crystal & space group & case & functional & remark & result \\
\hline
W2SeTe3 & P21/m & sheet, 2 layers & LDA & - & ionisation energy 4.8 eV \\
Hf$_{2}$ZrNbS$_{8}$ & P$\bar{3}$m1 & antimony-for-sulfur substitution (site 1 of 4), substitution level 1/24 & rVV10 & - & substitution energy E$_{sub}$ 3.3 eV \\
Ca$_{2}$HfZrSb$_{4}$ & P2/m & neutral zirconium antisite on the hafnium site, 32-atom supercell & r2SCAN & - & average nearest-neighbor outward relaxation at the defect site 0.020 Å; maximum atomic displacement in the host lattice 0.021 Å \\
Ba$_{6}$PdAu$_{2}$Ag & R3 & neutral silver antisite on the gold site (next to 6 Ba and 1 Pd), 30-atom supercell & HSE06 & - & density of electronic states g(E) within roughly 0.4 eV on either side of the Fermi level 0.591 states/eV per atom \\
RbCdInIBr5 & P1 & - & LAK & doubtful: it includes the strain energy of another functional's geometry & excess enthalpy over a mechanical mixture of P312 RbCdInBr$_{6}$ and P312 RbCdInI$_{6}$ -1.796 meV per atom \\
BaSr$_{3}$SnS$_{5}$ & Cm & - & HSE06 & - & onset energy of strong light absorption (abs. coeff. 10/μm) 2.179 eV; optical constant n at 193 nm 1.924; extinction coefficient κ (λ = 193 nm) 1.149 \\
BaIrGe & P2$_{1}$3 & (001)-oriented surface, 10.1 Å slab & vdW-DF & - & E$_{vac}$ − E$_{F}$ 2.1 eV \\
Ti3TaRu4 & P4/mmm & neutral Ta vacancy, 32-atom cell & r2SCAN & - & density of electronic states g(E) within roughly 0.4 eV on either side of the Fermi level 0.258 states/eV per atom \\